According to r²SCAN ΔSCF on r²SCAN+rVV10 geometries, a surface Cu atom (bonded to O, and to O of the adsorbate; 0.6 Å below the adsorbate-free surface's top heavy atom) beside intact adsorbed HCOOH on bare, unpassivated (111) Cu2O (coverage 0.81 per nm²) (remark: its lab check passed, but had no case like this; another termination may be more stable; the surface is metastable, as it has a lower form; partly dissociated, with a bond stretched by over 18%; includes a rearrangement of the slab; its calibration, in a metal, may not carry over; less sure for a transition metal in a compound) has a Cu 2p3/2 core ionization energy (relative to the vacuum level of the surface with no adsorbate, calibrated using one experimental peak) of 937.60 eV. According to RPBE ΔSCF on r²SCAN+rVV10 geometries, a surface Cu atom (bonded to 9 Cu, and to Cl of the adsorbate; level with the adsorbate-free surface's top heavy atom; one of 6 alike) beside the adsorbed product of the step WCl4* → WCl3* + Cl* (earlier: WCl5 dissociates at its bond to Cl) on bare Cu(111) (coverage 1.14 per nm²) (remark: its lab check passed, but had no case like this; the product may have lower forms) has a binding energy of the Cu 2p3/2 photoemission line (zero at the Fermi level, calibrated using one measured line) of 932.58 eV and a ΔBE(Cu 2p3/2) vs. the substrate peak of -0.23 eV.